First-principles data

rhombohedral CdZnGe2O6 (space group R3, rhombohedral) by SevenNet-l3i5 (machine-learned potential) → formation energy -1.48 eV atom⁻¹
trigonal ZrSiC2 (space group P3m1, trigonal) by PET-OMAD-S (machine-learned potential) → elastic modulus C11 283.0 GPa, elastic modulus C12 95.83 GPa, elastic modulus C13 91.75 GPa, elastic modulus C33 344.5 GPa, elastic modulus C44 -8.26 GPa
β1-Ni3Si, +2.4% biaxial strain in the (111) plane by GGA-PBE (remark: without LO-TO splitting) → highest-frequency Γ mode without LO–TO splitting 334 cm⁻¹
monoclinic YInO2Se (space group P2/m, monoclinic), at 10 GPa by GGA-PBEsol → V/N 16.6 A^3/atom
monoclinic Nb2TiWO8 (space group Cm, monoclinic), at 6 GPa by r²SCAN (remark: doubtful: the cells may differ in a second way, such as a distortion that only some of them made, so their differences needn't come from the stated change) → a-axis length 12.32 angstrom, lattice parameter b 3.965 angstrom, cell length c 6.298 angstrom, mass per unit volume 6.168 g/cm^3, avg. NN distance rNN 1.904 angstrom, minimum distance from W to its nearest neighbors 1.899 angstrom
hexagonal RhCo4Ag (space group P-6, hexagonal), +4.5% biaxial strain in the (10-10) plane by GGA-PBE → cell length c 4.376 angstrom, mass per unit volume 9.181 g/cm^3, avg. NN distance rNN 2.504 angstrom, minimum distance from Rh to its nearest neighbors 2.521 angstrom, distance from rhodium to the furthest atom in its first coordination sphere 2.748 angstrom, perpendicular strain ε⊥ along the (10-10) normal -3.203 %
orthorhombic Rb2CuCl4 (space group Cmce, orthorhombic), +1% biaxial strain in the (001) plane by vdW-DF-cx → net magnetic moment μ 0.13 μ_B/atom
hexagonal In2PI (space group P-6m2, hexagonal), at 4 GPa by rev-vdW-DF2 → V/N 29.7 A^3/atom
cubic K4Ni3ZnF12 (space group Im-3m, cubic) by PBE+U → maximum spin magnetic moment on a single atom 1.840 μB
tetragonal La2FeAlO6 (space group P4/mmm, tetragonal) by GGA-PBE → a-axis length 3.821 angstrom, cell length c 7.712 angstrom, mass per unit volume 6.733 g/cm^3, avg. NN distance rNN 2.064 angstrom, minimum distance from La to its nearest neighbors 2.702 angstrom, distance from lanthanum to the furthest atom in its first coordination sphere 2.716 angstrom
rhombohedral Fe2Pt3 (space group R-3m, rhombohedral), -1.5% biaxial strain in the (0001) plane by LDA → net magnetic moment μ 1.17 μ_B/atom
monoclinic Cd8SSe7 (space group Pm, monoclinic), +4.5% shear strain between [100] and [010] by MACE-MPA-0 (machine-learned potential) → elastic strain energy 2.262 meV/atom, shear stress σs 0.544 GPa
monoclinic ThTi2O6 (space group C2/c, monoclinic), -1% uniaxial strain along [010] by r²SCAN → calculated Eg^dir 3.784 eV
trigonal GaAlN2 (space group P3m1, trigonal), -1% uniaxial strain along [1-100] by PBEsol+D3 → directional harmonic mean hole mass ⟨1/mh*⟩⁻¹ 0.587 m₀
trigonal CdZnTe2 (space group P3m1, trigonal) by PET-OMAD-S (machine-learned potential) → elastic modulus C44 15.23 GPa, polycrystalline Poisson's ratio ν (Hill average) 0.323, longitudinal sound speed in the polycrystalline material 3.377 km/s, polycrystalline transverse sound velocity 1.728 km/s, Debye temperature from elastic constants 183.3 K
hexagonal Ta2Al3C4 (space group P6_3/mmc, hexagonal), at 7.5 GPa by r²SCAN → average DOS within approximately ±0.4 eV of the Fermi level 0.126 states/eV per atom
Pb3S2Se (space group Immm), +1.5% uniaxial strain along [100] by AM05 → calculated Eg^dir 0.259 eV
trigonal NiZnSn2 (space group P-3m1, trigonal), -2% biaxial strain in the (0001) plane by SevenNet-l3i5 (machine-learned potential) (remark: without LO-TO splitting) → highest-frequency Γ mode without LO–TO splitting 202 cm⁻¹
hexagonal MoTaTe4 (space group P-6m2, hexagonal) by GGA-PBEsol → average DOS within approximately ±0.2 eV of the Fermi level 0.557 states/eV per atom
tetragonal CoSi2 (space group I4/mmm, tetragonal) by GFN1-xTB (tight binding) → ΔE vs. fluorite phase 304.2 meV/atom
CuZn5O6 (space group P3m1), +1.5% shear strain between [11-20] and [0001] by GGA-PBEsol → maximum spin magnetic moment on a single atom 0.232 μB, elastic strain energy 0.251 meV/atom, shear stress σs 0.455 GPa
TiTaSi2 (space group Pmm2) by GGA-PBE → average DOS within approximately ±0.2 eV of the Fermi level 0.548 states/eV per atom, average Fermi velocity 4.971 10⁵ m/s
orthorhombic Be3CoO4 (space group Amm2, orthorhombic) by GGA-PBE (remark: not the ground state) → formation energy -2.12 eV atom⁻¹
orthorhombic Pb2SnTiO6 (space group Pmm2, orthorhombic), -1.6% biaxial strain in the (001) plane by LDA (remark: doubtful) → directional harmonic mean hole mass ⟨1/mh*⟩⁻¹ 0.626 m₀